{"formula": "Mo2 S1 Te3", "sg": "#164", "case": "P3m1 order with 14% unlike pairs", "xc": "rev-vdW-DF2", "density [g/cm³]": 7.164, "mean distance to the nearest neighbour [Å]": 2.632, "lattice constant a [Å]": 3.442, "lattice constant c [Å]": 27.41}